DFT results

1. NbFeZn2 (110) [P4/mmm], t_film = 7.7 Å: PBEsol WF 4.3 eV
2. In4GaAs2Sb3 [Cm]: r²SCAN unit cell dimension a 7.715 angstrom, length of lattice vector b 4.454 angstrom, unit-cell parameter c 18.37 angstrom
3. BiSbAsPO10 [P1]: r²SCAN (remark: doubtful: it includes the strain energy of another functional's geometry) BiSbAs2O10–BiSbP2O10 mixing energy (P-1 endmembers as reference) 6.410 meV per atom
4. ordered Hf0.5Ti0.5Si (010) [Pmc21], t_film = 5.1 Å: PET-OMAD-S (machine-learned potential) surface formation energy 2.4 J/m²